compound & case & functional & remark & magnitude of the dipole potential step across it [V] & out-of-plane distance Δz between the two surface atomic planes [Å] \\
\hline
2D SnSiSeTe sheet with the SnS prototype structure, Si and Se on the upper face and Sn and Te on the lower face & lowest form kept from a search in a 2×2 cell, on the polar form's lattice, space group P1 & r2SCAN+rVV10 & not checked against measurements; only roughly relaxed, and may have returned to the polar or another known form & 0.67 & 3.73 \\
2D SiGeSeTe sheet with the SnS prototype structure, Si and Te on the upper face and Ge and Se on the lower face & lowest form kept from a search in a 2×2 cell, on the polar form's lattice, space group Pm & r2SCAN+rVV10 & not checked against measurements; only roughly relaxed, and may have returned to the polar or another known form & 0.18 & 2.68 \\